Calculated properties

Task: estimate the r2SCAN+D4 result for YSb₃Se₆ in R3m.
Answer: volume 27.6 Å³ per atom

Task: estimate the HSE06 result for Ba2TeS3 in Pmc21.
Answer: calculated least direct gap 1.93 eV

Task: estimate the HSE06 result for Na2YCuSe3 in P63/mmc.
Answer: volume 23.9 Å³ per atom

Q: What does an optimally tuned hybrid with spin-orbit coupling give for the barium zinc tungsten oxide Ba₂ZnWO₆ in Fm3̄m?
A: The calculated band gap is 4.91 eV.

Task: estimate the r²SCAN result for Ba3W2O9 in R-3c.
Answer: formation energy -2.92 eV per atom

Task: estimate the PBE result for the barium neodymium ruthenium oxide BaNdRu₂O₆ in P4/mmm (remark: 4f moments left out).
Answer: net magnetic moment 0.00 μB per atom

Q: What does GW (G0W0 from r2SCAN) give for ZnGaAsTe in Pmn2₁ (start: r²SCAN)?
A: The calculated band gap is 1.68 eV.

Task: estimate the r²SCAN result for the lutetium vanadium oxide LuVO₄ in P4/nbm.
Answer: density 7.17 g/cm³, energy above competing phases 75 meV/atom and cohesive energy 6.57 eV/atom
In the lab, LuVO4 (zircon type, I41/amd) shows a density of 6.23 g/cm³.